Simulation summary

Within GGA-PBEsol, HfV$_2$O$_4$ (I4$_1$/amd, no. 141) is found to have a lattice parameter a of 6.558 Å, a c lattice constant of 6.478 Å, a D$_{calc}$ of 8.209 g/cc and a mean distance to the closest neighbouring atom of 2.079 Å. Within r²SCAN, Nb$_5$Ga (Cmmm, no. 65) is found to have a lattice parameter a of 4.470 Å, a lattice parameter b of 13.63 Å, a c lattice constant of 3.443 Å, a D$_{calc}$ of 8.459 g/cc and a mean distance to the closest neighbouring atom of 2.801 Å. Within r²SCAN, Zn3S2Te (P3m1) (-0.5% biaxial strain in the (0001) plane) is found to have a lattice parameter a of 3.965 Å, a c lattice constant of 9.800 Å, a D$_{calc}$ of 4.826 g/cc, a mean distance to the closest neighbouring atom of 2.374 Å, a minimum first-shell distance around Zn of 2.312 Å and a distance from Zn to its farthest first-shell neighbor of 2.634 Å. Within GGA-PBEsol, zinc metavanadate (C2, no. 5) (biaxially strained by -0.75% in the (100) plane) (remark: doubtful) is found to have a lattice parameter a of 9.779 Å, a c lattice constant of 6.686 Å, a D$_{calc}$ of 3.771 g/cc, a distance from O to its farthest first-shell neighbor of 1.985 Å and a lattice strain Δd/d$_0$ of the (100) planes of -1.580 %. Within HSE, SrGeF6 (Fm-3m) is found to have a lattice parameter a of 8.432 Å, a D$_{calc}$ of 3.039 g/cc and a mean distance to the closest neighbouring atom of 1.877 Å. ordered Mg$_{0.5}$Zn$_{0.5}$ (Cmcm, no. 63) was studied in GGA-PBEsol, where its lattice parameter a equals 3.138 Å, its lattice parameter b equals 10.37 Å, its c lattice constant equals 4.318 Å, its D$_{calc}$ equals 4.238 g/cc and its mean distance to the closest neighbouring atom equals 2.686 Å. Rb$_2$MnI$_4$ (I4/mmm, no. 139) (biaxially strained by -1.5% in the (001) plane) was studied in HSE, where its lattice parameter a equals 5.753 Å, its c lattice constant equals 18.38 Å, its D$_{calc}$ equals 4.005 g/cc, its mean distance to the closest neighbouring atom equals 3.124 Å, its minimum first-shell distance around Rb equals 3.700 Å and its distance from Rb to its farthest first-shell neighbor equals 4.083 Å. In experiments on unstrained SrSc2O4 (Pnma), the density is 4.59 g/cm³. Within r²SCAN, strontium scandate (Ama2, no. 40) (biaxially strained by +1% in the (010) plane) is found to have a lattice parameter a of 8.839 Å, a lattice parameter b of 9.383 Å, a c lattice constant of 5.797 Å, a D$_{calc}$ of 3.337 g/cc, a mean distance to the closest neighbouring atom of 2.038 Å and a minimum first-shell distance around Sr of 2.442 Å. Within HSE, ZnAl$_2$SnN$_4$ (Pm, no. 6) is found to have a lattice parameter a of 5.266 Å, a lattice parameter b of 3.236 Å, a c lattice constant of 5.583 Å, a D$_{calc}$ of 5.133 g/cc, a mean distance to the closest neighbouring atom of 1.917 Å and a conventional unit cell angle β of 90.01 degrees. Within r²SCAN, Sn3SiGe4 (Cm) (at 1 GPa) is found to have a lattice parameter a of 14.06 Å, a lattice parameter b of 4.196 Å, a c lattice constant of 7.304 Å, a D$_{calc}$ of 5.277 g/cc, a mean distance to the closest neighbouring atom of 2.518 Å and a minimum first-shell distance around Ge of 2.459 Å. Sc6Bi2SbS3 (C2/m) (-0.8% uniaxial strain along [010]) was studied in r²SCAN, where its lattice parameter a equals 6.757 Å, its lattice parameter b equals 11.60 Å, its c lattice constant equals 6.996 Å, its D$_{calc}$ equals 5.792 g/cc, its mean distance to the closest neighbouring atom equals 2.714 Å and its minimum first-shell distance around Sb equals 2.912 Å. Within r²SCAN, Ba2V2Se2OF2 (I4/mmm) (remark: not the ground state) is found to have a lattice parameter a of 4.286 Å, a c lattice constant of 19.00 Å, a D$_{calc}$ of 5.599 g/cc and a mean distance to the closest neighbouring atom of 2.497 Å.